DFT results

1. clean (0001) surface of ruthenium, reaction [C2H5S]* + HfCl4 → Cl* + [C2H5S]HfCl3 at a full inhibitor layer of ethanethiol (bound by EtSH → C2H5S* + ½ H2; 6.3 per nm²), 1.57 nm² supercell: r2SCAN+rVV10 (remark: not checked against measurements) reaction energy (from the separated reactants to the separated products) 0.95 eV
2. surface step Mo(CH2CHCH2)4* + O* → Mo(CH2CHCH2)3* + CH2CH(CH2)O* on the (110) face of molybdenum: rev-vdW-DF2 (remark: this method puts whole depositions too far uphill) reaction energy (each species adsorbed separately) -2.45 eV